Relaxed structures from a DFT study of the aqueous oxidation of the Ge-Si bond of GeH2(OH)-SiH3 (a cluster model of SiGe) by peracetic acid with HF; 3 further explicit waters, its parts already together, multistep oxidation

They can include metastable forms and fragments. Learned potentials proposed many of the starting structures.

The reactants' complex (2 C, 1 F, 1 Ge, 17 H, 7 O and 1 Si atoms, singlet), relaxed in B3LYP-D4 in a continuum of water:
29
pbc="F F F"
O 0.015 -0.543 1.069
Ge 0.339 -2.125 1.963
Si 2.667 -2.145 2.518
O -2.374 0.115 0.325
O -2.365 -0.527 -0.953
C -2.102 0.315 -1.976
C -2.078 -0.429 -3.276
O -1.895 1.503 -1.835
F 1.709 2.428 -1.36
O -0.275 2.99 -0.16
O 0.117 1.886 2.256
O 1.369 -0.286 -1.246
H 0.53 -0.466 0.218
H -0.609 -2.018 3.168
H -0.105 -3.258 1.017
H 3.473 -2.111 1.272
H 2.983 -0.95 3.341
H 2.993 -3.375 3.284
H -1.456 -0.154 0.676
H -1.021 -0.57 -3.556
H -2.561 0.185 -4.048
H -2.562 -1.411 -3.198
H 0.843 2.699 -0.829
H -0.161 2.631 0.765
H -0.973 2.442 -0.585
H 0.162 0.955 1.917
H 1.007 2.082 2.587
H 1.531 0.675 -1.364
H 0.799 -0.538 -1.99

The products' complex (2 C, 1 F, 1 Ge, 17 H, 7 O and 1 Si atoms, singlet), relaxed in B3LYP-D4 in a continuum of water:
29
pbc="F F F"
O -0.652 1.798 0.024
Ge -0.582 1.392 -1.732
Si -0.895 -1.783 -1.844
O -0.073 -0.349 -1.822
O -0.491 -1.277 1.669
C -1.663 -0.927 1.833
C -2.694 -1.824 2.448
O -2.124 0.246 1.463
F 1.646 2.272 1.139
O 3.226 2.219 -1.013
O 1.834 -0.119 1.368
O 2.603 -0.471 -1.056
H -1.452 0.814 0.945
H -2.018 1.487 -2.243
H 0.528 2.186 -2.411
H -2.159 -1.675 -1.075
H -1.216 -2.164 -3.242
H -0.02 -2.817 -1.244
H 0.903 -0.495 1.449
H -3.31 -1.263 3.166
H -2.219 -2.684 2.934
H -3.362 -2.181 1.647
H 0.232 2.032 0.425
H 2.643 2.344 -0.224
H 2.772 2.682 -1.734
H 2.173 -0.365 0.428
H 1.754 0.944 1.339
H 1.707 -0.486 -1.46
H 2.907 0.463 -1.178

The products' complex (2 C, 1 F, 1 Ge, 17 H, 7 O and 1 Si atoms, singlet), relaxed in B3LYP-D4 in a continuum of water:
29
pbc="F F F"
O -0.562 1.644 -0.623
Ge -1.05 0.868 -2.175
Si -0.72 -2.293 -1.867
O -0.229 -0.748 -2.191
O -0.653 -1.132 1.415
C -1.512 -0.412 1.923
C -2.425 -0.868 3.024
O -1.723 0.831 1.537
F 2.586 1.438 1.921
O 2.044 2.406 -0.566
O 2.007 -0.692 1.029
O 2.458 -0.191 -1.581
H -1.169 1.095 0.725
H -2.557 0.644 -2.077
H -0.46 1.646 -3.347
H -2.048 -2.29 -1.208
H -0.814 -3.053 -3.139
H 0.287 -2.94 -0.994
H 1.029 -0.814 1.102
H -2.419 -0.134 3.844
H -2.122 -1.855 3.391
H -3.455 -0.916 2.634
H 0.378 1.965 -0.613
H 2.328 2.251 0.361
H 2.301 3.314 -0.784
H 2.196 -0.603 0.053
H 2.323 0.48 1.555
H 1.568 -0.42 -1.925
H 2.413 0.776 -1.424

An intermediate (2 C, 1 F, 1 Ge, 17 H, 7 O and 1 Si atoms, singlet), relaxed in B3LYP-D4 in a continuum of water:
29
pbc="F F F"
O 0.393 2.529 -0.933
Ge -0.797 1.869 -2.3
Si -1.379 -0.459 -2.343
O -0.324 -0.595 -0.661
O -0.572 -1.848 0.009
C -1.271 -1.708 1.145
C -1.538 -3.038 1.785
O -1.634 -0.633 1.59
F 2.719 1.793 -1.306
O -0.17 1.753 1.453
O 2.178 -0.275 -0.233
O 2.161 0.422 2.336
H 0.16 2.219 0.02
H -0.024 2.371 -3.535
H -2.001 2.8 -2.052
H -2.539 -0.975 -1.568
H -2.164 -0.088 -3.627
H -0.474 -1.455 -2.975
H 2.472 0.639 -0.732
H -2.629 -3.177 1.846
H -1.14 -3.017 2.81
H -1.089 -3.865 1.222
H 1.38 2.272 -1.104
H -0.735 0.951 1.374
H 0.663 1.405 1.838
H 2.225 -0.081 0.748
H 1.179 -0.41 -0.445
H 2.956 0.881 2.652
H 1.992 -0.279 2.986

An intermediate (2 C, 1 F, 1 Ge, 17 H, 7 O and 1 Si atoms, singlet), relaxed in B3LYP-D4 in a continuum of water:
29
pbc="F F F"
O 0.254 2.569 -0.531
Ge 0.05 1.522 -2.162
Si -0.702 -0.757 -2.161
O -0.734 -0.616 -0.262
O -1.233 -1.857 0.311
C -1.825 -1.686 1.495
C -2.31 -2.99 2.056
O -1.942 -0.605 2.049
F 2.74 2.932 0.087
O -1.169 1.96 1.493
O 3.494 0.741 -0.368
O 1.714 -0.659 0.924
H -0.296 2.285 0.292
H 1.468 1.732 -2.732
H -0.917 2.458 -2.918
H -2.152 -1.095 -2.19
H -0.562 -0.512 -3.696
H 0.249 -1.902 -2.104
H 3.408 0.566 -1.319
H -3.373 -2.884 2.318
H -1.75 -3.193 2.983
H -2.174 -3.82 1.352
H 1.2 2.731 -0.25
H -0.747 2.219 2.327
H -1.374 0.998 1.589
H 3.116 1.937 -0.134
H 2.82 0.141 0.092
H 1.915 -1.605 0.986
H 0.832 -0.61 0.473
